Calculated properties

Compound	Symmetry	Case	Functional	Unrelaxed formation energy [eV]
Lu2MnS4 thiospinel	-	neutral vacant lutetium site, Lu-rich	r2SCAN	9.84
olivine-type CaMgGeO4	-	neutral vacant calcium site, Ca-rich	r2SCAN	12.07
TlTaOBr2Cl2	C2	neutral vacant tantalum site, Ta-rich	r²SCAN+rVV10	15.62
L12-ordered CuAu3	-	neutral vacant gold site, Au-rich	r2SCAN	0.88